Compound  Space group  System  Functional  Remark  Result
AlP(111)A (F-43m)/Ag3PSe4(010) (Pmn2_1) junction  -  -  r2SCAN+rVV10  -  interfacial work of separation 1.11 J m⁻²; shortest distance across the interface 2.40 angstrom; dipole potential step across the interface -0.403 eV
Pnma TiSi(001) on C2/m Ga2O3(100)  -  -  r2SCAN+rVV10 with HSE06 band edges  this method failed a lab check: a barrier's change between two metals on one substrate  Schottky barrier height for electrons 0.0761 eV; Schottky barrier height for holes 4.09 eV
Fm-3m Al(100) on P4/nmm LaCuOS(001)  -  -  r2SCAN+rVV10  -  shortest distance across the interface 2.47 angstrom; dipole potential step across the interface 0.239 eV
CdSe(0001) with a Ba overlayer  -  -  r²SCAN  -  interface energy per unit area -3.88 J m⁻²
I4/mmm NbGa3(112) on P-31m CaSb2O6(10-12)  -  -  r2SCAN+rVV10 with HSE06 band edges  this method failed a lab check: a barrier's change between two metals on one substrate  Schottky barrier height for electrons 0.551 eV; Schottky barrier height for holes 4.25 eV
Ag(111) (Fm-3m)/RbTmO2(0001) (R-3m) junction  -  -  r2SCAN+rVV10  -  shortest distance across the interface 3.57 angstrom; dipole potential step across the interface 3.03 eV
HfO2(111) (Fm-3m)/Sr3P2O8(0001) (R-3m) junction  -  -  r2SCAN+rVV10  -  interfacial work of separation 0.405 J m⁻²; shortest distance across the interface 2.70 angstrom; dipole potential step across the interface 0.459 eV
Mg3NF3(100) (Pm-3m)/CsPbCl3(100) (Pm-3m) interface  -  -  r2SCAN+rVV10 with HSE06 band edges  -  valence band step from CsPbCl3 to Mg3NF3 -0.947 eV; conduction band step from CsPbCl3 to Mg3NF3 2.98 eV
Zr5Ge3(0001) (P6_3/mcm)/GaGeTe(0001) (R-3m) junction  -  -  r2SCAN+rVV10  this method failed a lab check: work of separation  interfacial work of separation 1.65 J m⁻²
Al4C3(0001) (R-3m)/RbDyO2(0001) (R-3m) junction  -  -  r2SCAN+rVV10  -  interfacial work of separation 0.243 J m⁻²; shortest distance across the interface 3.78 angstrom; dipole potential step across the interface 1.45 eV
Co2B(101) (I4/mcm)/LiO(10-10) (P6_3/mmc) junction  -  -  r2SCAN+rVV10  -  shortest distance across the interface 1.75 angstrom; dipole potential step across the interface 1.21 eV
P-3m1 Co2AlSi2(01-11) on R-3 CaPtF6(01-12)  -  -  r2SCAN+rVV10  this method failed a lab check: work of separation  interfacial work of separation 2.23 J m⁻²
a-HfO2 with a Tl3Lu overlayer  -  -  r²SCAN  a learned potential made the glass; this method failed a lab check: effective work function on HfO₂  gate electrode EWF 3.45 eV
GdVO4(110) (I4_1/amd)/FeAs2(001) (Pnnm) interface  -  -  r2SCAN+rVV10 with HSE06 band edges  4f levels left out  valence band step from FeAs2 to GdVO4 -3.60 eV; conduction band step from FeAs2 to GdVO4 -0.464 eV
ZrTe(10-10) (P-6m2)/TiC(100) (Fm-3m) junction  -  -  r2SCAN+rVV10  -  interfacial work of separation 0.426 J m⁻²; shortest distance across the interface 3.12 angstrom; ΔΦ (ZrTe relative to TiC) 0.00561 eV
Fm-3m Al(100) on P42/mnm CoGa3(001), fit 2  -  -  r2SCAN+rVV10  -  interfacial work of separation 2.70 J m⁻²; shortest distance across the interface 2.35 angstrom; ΔΦ (Al relative to CoGa3) -0.448 eV
KYS2(0001) (R-3m)/KAgO(110) (I4/mmm) junction  -  -  r2SCAN+rVV10  -  interfacial work of separation 0.355 J m⁻²; shortest distance across the interface 2.62 angstrom; dipole potential step across the interface -1.70 eV
HfO2(11-1) (P2_1/c)/InGaSb2(100) (P-4m2) [zincblende (110)] junction  -  -  r2SCAN+rVV10  -  interfacial work of separation 0.440 J m⁻²; shortest distance across the interface 1.92 angstrom; dipole potential step across the interface 0.101 eV
Fd-3m MgIn2S4(100) on I41/a CaMoO4(001)  -  -  r2SCAN+rVV10  -  interfacial work of separation 0.621 J m⁻²; shortest distance across the interface 2.29 angstrom; dipole potential step across the interface 0.443 eV
monolayer WS2 on graphite  -  -  r2SCAN+rVV10 with HSE06 band edges  this method failed a lab check: a barrier's change between two contacts, against spectra  Schottky barrier height for electrons 0.718 eV; Schottky barrier height for holes 1.35 eV
Hf3Rh2C2  I4/mmm, no. 139  -  r²SCAN  -  ρ_calc 12.83 g/cc; formation energy with respect to competing phases 34 meV atom⁻¹; energy of cohesion 7.43 eV/atom; density of states at the Fermi level 0.19 per eV per atom
TaO2(110) (P4_2/mnm)/Li3P(0001) (P6_3/mmc) junction, lattice match 3  -  -  r2SCAN+rVV10  this method failed a lab check: work of separation  interfacial work of separation 1.16 J m⁻²
TaVO5(010) (Pnma)/Si(111) (Fd-3m) junction, lattice match 2  -  -  r2SCAN+rVV10  -  shortest distance across the interface 1.67 angstrom
AlN/In0.1875Al0.375Ga0.4375N on GaN(0001)  -  -  HSE06 with spin–orbit coupling  this method failed a lab check: barrier for holes  valence band step from In0.1875Al0.375Ga0.4375N to AlN -0.404 eV
Fd-3m ZnGa2O4(111) on R-3m Al4C3(0001)  -  -  r2SCAN+rVV10 with HSE06 band edges  -  valence band step from Al4C3 to ZnGa2O4 -2.04 eV; conduction band step from Al4C3 to ZnGa2O4 0.239 eV
Ba2TiO4(10-1) (P2_1/c)/Si(110) (Fd-3m) junction  -  -  r2SCAN+rVV10  -  interfacial work of separation 1.68 J m⁻²; shortest distance across the interface 1.70 angstrom; dipole potential step across the interface -2.99 eV
HfGeO4(112) (I4_1/a)/HfSiO4(100) (I4_1/amd) interface  -  -  r2SCAN+rVV10 with HSE06 band edges  -  valence band step from HfSiO4 to HfGeO4 0.455 eV; conduction band step from HfSiO4 to HfGeO4 -0.592 eV
Ti3NbAl2C2  P3m1, no. 156  partner: Ru(0001)  r2SCAN+rVV10  -  adhesion energy per unit area on Ru(0001) calculated with r2SCAN+rVV10 5.62 J m⁻²; r2SCAN+rVV10 wetting ratio with Ru(0001) 0.871
I4/mmm TiAl3(112) on I-42m NiSi3P4(102)  -  -  r2SCAN+rVV10  this method failed a lab check: work of separation  interfacial work of separation 1.94 J m⁻²
TiAl3(101) (I4/mmm) on CdS(11-20) (P6_3mc)  -  -  r2SCAN+rVV10 with HSE06 band edges  this method failed a lab check: a barrier's change between two metals on one substrate  Schottky barrier height for electrons -0.0378 eV; Schottky barrier height for holes 2.23 eV
CaZn2P2(0001) (P-3m1)/Xe(111) (Fm-3m) junction, lattice match 2  -  -  r2SCAN+rVV10  -  interfacial work of separation 0.200 J m⁻²; shortest distance across the interface 3.50 angstrom; dipole potential step across the interface 0.352 eV
Fm-3m Ir(100) on Pa-3 RuS2(100)  -  -  r2SCAN+rVV10  this method failed a lab check: work of separation  interfacial work of separation 3.23 J m⁻²